Computed values

Within DFT (r2SCAN), MoAl<sub>5</sub> (space group P6<sub>3</sub>22, #182) is found to have a density of states within about 0.4 eV of the Fermi level of 0.183 states/eV per atom and an energy relative to the P321 structure of -3.80 meV/atom.
Within DFT-PBEsol, Cu5AuAgIn5 (space group Cm) is found to have a density of states within about 0.4 eV of the Fermi level of 0.274 states/eV per atom.
Within rev-vdW-DF2, VSn<sub>2</sub>PtS<sub>8</sub> (space group P-3m1, #164) (spins alternating (10-10) planes) is found to have a density of states within about 0.4 eV of the Fermi level of 0.356 states/eV per atom, a largest spin moment on one atom of 0.965 μB and an energy relative to the ferromagnetic start of 82.09 meV per V atom.
Ba<sub>3</sub>Cu<sub>6</sub>SiGe<sub>2</sub> (space group C2/m, #12) was studied in HSE12, where its density of states within about 0.4 eV of the Fermi level equals 0.276 states/eV per atom.
Pb<sub>5</sub>Se<sub>5</sub>O (space group C2/m, #12) was studied in DFT (r2SCAN), where its density of states within about 0.4 eV of the Fermi level equals 0.437 states/eV per atom.
Within EV93, PtTi (space group P4/mmm, #123) is found to have a density of states within about 0.4 eV of the Fermi level of 0.969 states/eV per atom.
Within hybrid DFT (HSE06), NbMoTe<sub>4</sub> (space group P-3m1, #164) (-1% biaxial strain in the (0001) plane) is found to have a density of states within about 0.4 eV of the Fermi level of 0.346 states/eV per atom.
Within r2SCAN+D3(BJ), VSn<sub>2</sub>TaTe<sub>7</sub>Se (space group Pm, #6) (at 2 GPa) is found to have a density of states within about 0.4 eV of the Fermi level of 0.468 states/eV per atom.
MoW5Ir4Ni2 (space group Cm) was studied in DFT (r2SCAN), where its density of states within about 0.4 eV of the Fermi level equals 0.714 states/eV per atom.
Zn3CdIr4Rh4Al4 (space group P-43m) was studied in DFT-PBEsol (remark: doubtful), where its density of states within about 0.4 eV of the Fermi level equals 0.336 states/eV per atom.
Sn3Bi2Se3Te3 (space group C2/m) (+3% biaxial strain in the (010) plane) was studied in hybrid DFT (HSE06), where its density of states within about 0.4 eV of the Fermi level equals 0.219 states/eV per atom.
Ta<sub>5</sub>S<sub>8</sub> (space group C2/m, #12) (at 3 GPa) was studied in rev-vdW-DF2, where its density of states within about 0.4 eV of the Fermi level equals 0.347 states/eV per atom.
Sc<sub>6</sub>AsP<sub>2</sub>Sb<sub>3</sub> (space group C2/m, #12) (-1% biaxial strain in the (010) plane) was studied in hybrid DFT (HSE06), where its density of states within about 0.4 eV of the Fermi level equals 0.142 states/eV per atom, its energy relative to the unstrained cell equals 2.314 meV/atom and its mean in-plane stress, positive in tension equals -1.701 GPa.
Within DFT (r2SCAN), V<sub>3</sub>WTi<sub>2</sub>C<sub>6</sub> (space group P-3m1, #164) (on the lattice of Ta3WTi2C6) is found to have a density of states within about 0.4 eV of the Fermi level of 0.507 states/eV per atom.
Within DFT-PBEsol, AlTa<sub>2</sub>W<sub>8</sub> (space group C2/m, #12) is found to have a density of states within about 0.4 eV of the Fermi level of 0.596 states/eV per atom, a shear modulus (Hill average) of 111.5 GPa, a Young's modulus (Hill average) of 294.5 GPa, a Poisson's ratio (Hill average) of 0.320, a longitudinal speed of sound in a polycrystal of 4.888 km/s and a transverse speed of sound in a polycrystal of 2.515 km/s.
Within DFT (r2SCAN), PbSnO<sub>3</sub> (space group Fd-3m, #227) (at 4 GPa) is found to have a density of states within about 0.4 eV of the Fermi level of 0.558 states/eV per atom.
Within DFT (r2SCAN), HfZr2Zn3 (space group I4/mmm) (remark: doubtful: the average over energy may be far from the value at the Fermi level itself, and can even change the other way) is found to have a density of states within about 0.4 eV of the Fermi level of 0.408 states/eV per atom.
WMnFeGa (space group P4222) was studied in r2SCAN-L, where its density of states within about 0.4 eV of the Fermi level equals 0.504 states/eV per atom.
Within DFT-PBEsol, Cu<sub>3</sub>Pb<sub>3</sub>Se<sub>5</sub>Te (space group P3m1, #156) is found to have a density of states within about 0.4 eV of the Fermi level of 0.548 states/eV per atom.
Within DFT-PBEsol, Ta<sub>8</sub>Nb<sub>2</sub>Ni (space group C2/m, #12) is found to have a density of states within about 0.4 eV of the Fermi level of 1.058 states/eV per atom.
In2BiSe (space group R-3m) was studied in DFT-PBEsol, where its density of states within about 0.4 eV of the Fermi level equals 0.449 states/eV per atom.
Sn<sub>5</sub>Se<sub>6</sub> (space group R-3m, #166) (+2% biaxial strain in the (0001) plane) was studied in rev-vdW-DF2, where its density of states within about 0.4 eV of the Fermi level equals 0.461 states/eV per atom, its energy relative to the unstrained cell equals 2.791 meV/atom and its mean in-plane stress, positive in tension equals 0.836 GPa.
Within optPBE-vdW, Pb<sub>4</sub>GeSi<sub>7</sub> (space group P3m1, #156) is found to have a density of states within about 0.4 eV of the Fermi level of 0.361 states/eV per atom.
Mn<sub>2</sub>NiPdAl<sub>4</sub> (space group Pmmm, #47) (+1.5% biaxial strain in the (001) plane) was studied in DFT-PBEsol, where its density of states within about 0.4 eV of the Fermi level equals 0.519 states/eV per atom, its spin polarisation near the Fermi level equals -28.90 %, its largest spin moment on one atom equals 2.158 μB, its energy relative to the unstrained cell equals 4.078 meV/atom and its mean in-plane stress, positive in tension equals 3.427 GPa.
La<sub>4</sub>Ga<sub>3</sub> (space group R-3, #148) was studied in hybrid DFT (HSE06), where its density of states within about 0.4 eV of the Fermi level equals 0.789 states/eV per atom.
Ni<sub>2</sub>GeSe<sub>4</sub> (space group Fd-3m, #227) was studied in PBEsol+SOC, where its density of states within about 0.4 eV of the Fermi level equals 0.652 states/eV per atom.
Au<sub>8</sub>Zn<sub>2</sub>Al (space group C2/m, #12) (-3% biaxial strain in the (100) plane, other dimensions held) was studied in hybrid DFT (HSE06), where its density of states within about 0.4 eV of the Fermi level equals 0.227 states/eV per atom.
Al<sub>5</sub>GaAs<sub>5</sub>Se (space group P1, #1) (on the lattice of ScAl5As5Se) was studied in hybrid DFT (HSE06), where its density of states within about 0.4 eV of the Fermi level equals 0.253 states/eV per atom.
WMo<sub>2</sub>CrC<sub>4</sub> (space group Cm, #8) was studied in SCAN+rVV10, where its density of states within about 0.4 eV of the Fermi level equals 0.240 states/eV per atom.
Within DFT (r2SCAN), TaMoRh<sub>2</sub> (space group P4/mmm, #123) (at 7.5 GPa) is found to have a density of states within about 0.4 eV of the Fermi level of 0.655 states/eV per atom.
lanthanum chromate(V) (space group I41/a, #88) (ferromagnetic (001) sheets with alternating magnetization) was studied in PBEsol+SOC, where its density of states within about 0.4 eV of the Fermi level equals 0.414 states/eV per atom, its largest spin moment on one atom equals 0.865 μB and its largest orbital moment on one atom, in size equals 0.008 μB.
Within WC, AgAlTe2 (space group Cm) is found to have a density of states within about 0.4 eV of the Fermi level of 0.184 states/eV per atom.